{"compound": "a-InGaZnO4 at a low density of 5.24 g/cm³", "system": "O atom (bonded to 1 In and 2 Ga at 1.85 to 2.08 Å), defect-free, melt-quenched sample 3", "method": "HSE06 on r2SCAN geometries", "remark": "such values missed their lab check; a learned potential made the glass", "nuclear quadrupole coupling constant C_Q of ¹⁷O [MHz]": 6.34}